Crystal & Symmetry & Functional & Enthalpy of formation [eV per atom] & experimental value \\
\hline
La$_{3}$LuSe$_{6}$ & Pnnm & PBE0 & -2.27 & - \\
monoclinic CuF$_{2}$ & - & r2SCAN+D3 & -1.81 & formation enthalpy = -126.9 kcal/mol, or -1.834 eV/atom (298 K) \\